{"formula": "palladium platinum telluride PdPtTe2", "sg": "P2_1/m", "xc": "DFT (PBEsol)", "volume [Å³ per atom]": 22.2}
{"formula": "MoFeAl6 intermetallic", "sg": "C2/m", "xc": "DFT (PBEsol)", "volume [Å³ per atom]": 14.2}
{"formula": "Sn2SeS", "sg": "P4/mmm", "xc": "PET-MAD-S 1.6 (machine-learned potential)", "volume [Å³ per atom]": 26.1}
{"formula": "Al3InGaP3As2", "sg": "Pm", "xc": "MACE-MPA-0 (machine-learned potential)", "volume [Å³ per atom]": 22.9}
{"formula": "YLuO3", "sg": "P3m1", "xc": "DFT (PBE)", "volume [Å³ per atom]": 13.4}
{"formula": "titanium monosilicide (TiSi)", "sg": "Cmmm", "xc": "PET-OMAD-S (machine-learned potential)", "volume [Å³ per atom]": 14.1}
{"formula": "platinum palladium silicide PtPdSi2", "sg": "Pmc2_1", "xc": "PET-MAD-S 1.6 (machine-learned potential)", "volume [Å³ per atom]": 14.9}
{"formula": "SnPbSi4Ge6", "sg": "Pm", "xc": "r2SCAN meta-GGA", "volume [Å³ per atom]": 23.9}
{"formula": "Ge2BiSbS5", "sg": "Cm", "xc": "r2SCAN meta-GGA", "volume [Å³ per atom]": 24.9}
{"formula": "Na2Li2BaSr3H12", "sg": "P-4m2", "xc": "SevenNet-l3i5 (machine-learned potential)", "volume [Å³ per atom]": 12.8}
{"formula": "CsRbGeF6", "sg": "F-43m", "xc": "DFT (PBE)", "volume [Å³ per atom]": 20.3}
{"formula": "HfZr3CN3", "sg": "Amm2", "xc": "r2SCAN meta-GGA", "volume [Å³ per atom]": 12.2}